Compound, Symmetry, Case, Theory, Remark, Ionization potential (IP) [eV]
CsNaTe (100) surface, "P4/nmm, tetragonal", 5.2 Å film, r²SCAN+D4, -, 3.1
BeZnTe2, P3m1, "(11-20) surface, 10.3 Å film", r²SCAN+rVV10, -, 5.5
InGaTe3 (001) surface, "P21/c, monoclinic", 5.5 Å film, HSE, -, 5.9
Al3As2Sb (100) surface, "Pmn21, orthorhombic", 12.4 Å film, sX-LDA, -, 5.7
ordered W0.6Mo0.4S2, "Cm, monoclinic", "ultrathin sheet, 2 layers", rVV10, doubtful, 5.5
LiCaCoH6, -, "(110)-oriented film, about 9 Å thick, with F for the outermost H", GGA-PBEsol, -, 5.1
Rb2PdH2, I4/mmm, "(001) surface, 6.3 Å film", TASK, -, 1.2
ScIrO4 (010) surface, "P21/c, monoclinic", 7.6 Å film, HSE, -, 6.7
Mn2ZrWO8, Cmmm, "(010) surface, 10.5 Å film", HISS, not the ground state, 8.4
ordered BiSbS1.5Te1.5, "P2/m, monoclinic", "ultrathin sheet, 1 layer", DFT-LDA, -, 5.2
Pb2CdSeTe2 (010) surface, "Imm2, orthorhombic", 12.4 Å film, r²SCAN+SOC, -, 4.4
Na4GaI5 (110) surface, "C2/m, monoclinic", 8.6 Å film, r²SCAN, -, 5.6
VO2(R), -, "(110) facet, 12.8 Å film", HSE, -, 7.1
Cs2KI3 (10-10) surface, "P-3m1, trigonal", 13.6 Å film, DFT-LDA, -, 5.2
CaMgSb2 (100) surface, "Pmmn, orthorhombic", 4.4 Å film, vdW-DF-cx, -, 4.1
ordered GeSe0.5Te0.5, "P21/m, monoclinic", "ultrathin sheet, 2 layers", rev-vdW-DF2, -, 4.5
ordered Sn0.2Ge0.8Se0.4Te0.6 (11-20) surface, "R3m, rhombohedral", 6.2 Å film, MS-PBEl, doubtful: the cell's symmetry or starting geometry may have kept it from a lower structure, 4.9
ordered Cd0.2Hg0.8Te (100) surface, "Imm2, orthorhombic", 9.2 Å film, HSE, "doubtful: the cells may differ in a second way, such as a distortion that only some of them made, so their differences needn't come from the stated change", 5.4
InGeTe3, -, ultrathin sheet, PBEsol+D3, -, 5.2
GaAl3BAs5, Imm2, "(100) surface, 7.7 Å film", HSE12s, -, 5.5
Sb6STe8, -, "neutral Te vacancy (site 2 of 3) in a sheet, 30-atom cell", HLE17, doubtful, 6.4
ScSeCl, "Pmmn, orthorhombic", "ultrathin sheet, 1 layer", HISS, -, 6.9
Cd2OS (110) surface, "Cmc21, orthorhombic", 7.0 Å film, GGA-PBEsol, "doubtful: the cells may differ in a second way, such as a distortion that only some of them made, so their differences needn't come from the stated change", 6.0
BeHgZn2S4, R3m, "(11-20) surface, 5.6 Å film", vdW-DF2, -, 6.4